Computed values

- an O vacancy near the interface of SiO2 on the polar faces of GaN, 3.0 Å into the amorphous SiO2 from interface 1, the Ga face, (0001), of GaN against SiO2, total charge 0, reaction: among the atoms of Si-Si + HF, a step that breaks Ga-F, Si-Si and O-H and forms Ga-H, Si-F and Si-F: RPBE + transition-state theory with a kT/h prefactor (remark: one path at one site in one model; a more direct path may be much lower; more than one step, with one saddle converged; not checked against measurements) log10(kf/s⁻¹) with zero-point energy correction at 125 °C -1.1, log10(kf/s⁻¹) with zero-point energy correction at 400 °C 4.9, log10 of the ZPE-corrected reverse rate constant in s⁻¹ at 125 °C -14.6, log10 of the ZPE-corrected reverse rate constant in s⁻¹ at 400 °C -3.1